formula & symmetry & theory & result \\
\hline
cubic ScTe$_{2}$ & Pa$\bar{3}$, No. 205 & r2SCAN+rVV10 & D$_{calc}$ 5.61 g/cm^3; energy above the convex hull of competing phases 188 meV atom⁻¹; cohesive energy E$_{c}$ 4.09 eV/atom; density of states at the Fermi level 0.98 per eV per atom \\
cubic Sc$_{3}$ZnC & Pm$\bar{3}$m, No. 221 & r²SCAN & D$_{calc}$ 3.89 g/cm^3; energy above the convex hull of competing phases 9 meV atom⁻¹; cohesive energy E$_{c}$ 4.75 eV/atom; density of states at the Fermi level 0.59 per eV per atom \\
Mg4PoSe3 & R3m & r2SCAN+rVV10 & D$_{calc}$ 3.98 g/cm^3; energy above the convex hull of competing phases 52 meV atom⁻¹; cohesive energy E$_{c}$ 3.46 eV/atom \\
monoclinic K$_{3}$ScBr$_{6}$ & P2$_{1}$/c, No. 14 & r2SCAN+rVV10 & D$_{calc}$ 3.23 g/cm^3; energy above the convex hull of competing phases 12 meV atom⁻¹; cohesive energy E$_{c}$ 3.58 eV/atom \\
K2LaIn3B4SbN4 & P3m1 & r²SCAN & D$_{calc}$ 3.58 g/cm^3; energy above the convex hull of competing phases 97 meV atom⁻¹; cohesive energy E$_{c}$ 4.89 eV/atom; density of states at the Fermi level 0.29 per eV per atom \\
orthorhombic LiMg$_{3}$AlTe$_{5}$ & C222, No. 21 & r²SCAN & D$_{calc}$ 3.83 g/cm^3; energy above the convex hull of competing phases 8 meV atom⁻¹; cohesive energy E$_{c}$ 3.14 eV/atom \\
triclinic Pd$_{16}$BeBi$_{7}$ & P$\bar{1}$, No. 2 & r²SCAN & D$_{calc}$ 12.14 g/cm^3; energy above the convex hull of competing phases 68 meV atom⁻¹; cohesive energy E$_{c}$ 3.78 eV/atom; density of states at the Fermi level 0.36 per eV per atom \\
trigonal Ti$_3$KN$_4$ & P3m1 & r²SCAN & D$_{calc}$ 4.43 g/cm^3; cohesive energy E$_{c}$ 5.77 eV/atom; density of states at the Fermi level 0.28 per eV per atom \\
tetragonal LiBaMgGaSiN$_{4}$ & I$\bar{4}$, No. 82 & r²SCAN & D$_{calc}$ 4.73 g/cm^3; energy above the convex hull of competing phases 30 meV atom⁻¹; cohesive energy E$_{c}$ 4.55 eV/atom \\
CsLuAu2Sb2 & P-3m1 & r²SCAN & D$_{calc}$ 8.69 g/cm^3; energy above the convex hull of competing phases -29 meV atom⁻¹; cohesive energy E$_{c}$ 3.57 eV/atom; density of states at the Fermi level 0.20 per eV per atom \\
triclinic Rb$_{4}$Na$_{2}$Li$_{2}$SrCa$_{7}$I$_{24}$ & P1, No. 1 & r2SCAN+rVV10 & D$_{calc}$ 3.69 g/cm^3; energy above the convex hull of competing phases 30 meV atom⁻¹; cohesive energy E$_{c}$ 3.26 eV/atom \\
Ca4IrIn & P-1 & r²SCAN & D$_{calc}$ 4.36 g/cm^3; energy above the convex hull of competing phases -14 meV atom⁻¹; cohesive energy E$_{c}$ 3.41 eV/atom; density of states at the Fermi level 0.41 per eV per atom \\